DFT results

When a two-dimensional (2D) nanosheet of S5Sb4Se is calculated with HSE03 (remark: doubtful: it includes the strain energy of another functional's geometry), the energy of mixing from Sb2S3 and Sb2Se3 as such sheets is 2.030 meV/atom.